Crystal; Space group; System; Functional; Remark; Result
Al2 B1 Rh6; Fm3̄m; (1 1 1) facet, 9.0 Å slab; PBEsol; doubtful; electronic density of states near the Fermi level (within about 0.2 eV) 0.697 states/eV per atom
Au5 In2 Sb2; P3̄m1; (101̄0) facet, 14.2 Å slab; PBEsol; -; electronic density of states near the Fermi level (within about 0.2 eV) 0.389 states/eV per atom
Ga2 Pt1 Y2; C2/m; (0 1 0) facet, 8.5 Å slab; r2SCAN; doubtful: the cells may differ in a second way, such as a distortion that only some of them made, so their differences needn't come from the stated change; electronic density of states near the Fermi level (within about 0.2 eV) 0.553 states/eV per atom
Ge1 I1 La1; P3̄m1; 2D sheet, 2 monolayers; r2SCAN+D3(BJ); doubtful; electronic density of states near the Fermi level (within about 0.2 eV) 0.298 states/eV per atom
InGa4Bi; -; (11-20) film, about 7 Å thick, with Ge for the outermost Ga; PBEsol; -; electronic density of states near the Fermi level (within about 0.2 eV) 0.523 states/eV per atom
Al5 Ni3 Ru2; Cmmm; (1 0 0) facet, 6.1 Å slab; HSE06; -; electronic density of states near the Fermi level (within about 0.2 eV) 0.392 states/eV per atom
Cu2 Ga1 Ti3; P4/mmm; (1 0 1) facet, 10.8 Å slab; vdW-DF3-opt1; -; electronic density of states near the Fermi level (within about 0.2 eV) 1.331 states/eV per atom
Al3 Ge2 Mg3 Pt1; P6̄2m; -; r2SCAN+SOC; -; electronic density of states near the Fermi level (within about 0.2 eV) 0.203 states/eV per atom
Mo3 Nb1 Ta2; P4/mmm; (1 1 0) facet, 6.8 Å slab; HSE06; doubtful; electronic density of states near the Fermi level (within about 0.2 eV) 0.866 states/eV per atom
Cu6 Fe1 Pd5; Immm; (0 0 1) facet, 11.5 Å slab; r2SCAN; -; "electronic density of states near the Fermi level (within about 0.2 eV) 0.524 states/eV per atom; spin polarization around the Fermi energy -41.00 %; max. atomic spin moment ms 3.394 μ_B"
Bi1 F6 Fr2; -; (101̄1) surface slab, ~8 Å thick, indexed on the ordered crystal's axes, outermost F replaced by Br; HISS; -; electronic density of states near the Fermi level (within about 0.2 eV) 0.124 states/eV per atom
Al1 Ga2 La1 Mg1; I4̄m2; -; rev-vdW-DF2; -; electronic density of states near the Fermi level (within about 0.2 eV) 0.500 states/eV per atom
Al1 Pd2 Sr1; Pmmn; (0 1 0) facet, 6.9 Å slab; r2SCAN; doubtful; electronic density of states near the Fermi level (within about 0.2 eV) 0.347 states/eV per atom
Ag1 Au2 Zn1; R3̄m; -; LDA; -; "electronic density of states near the Fermi level (within about 0.2 eV) 0.251 states/eV per atom; mean Fermi speed 11.81 10⁵ m/s"
Ca2 La1 Zn3; P4/mmm; (1 1 0) facet, 10.2 Å slab; HSE12s; -; electronic density of states near the Fermi level (within about 0.2 eV) 0.760 states/eV per atom
Al1 Ga3 La1; I4mm; (1 0 0) facet, 6.7 Å slab; PBEsol; doubtful; electronic density of states near the Fermi level (within about 0.2 eV) 0.461 states/eV per atom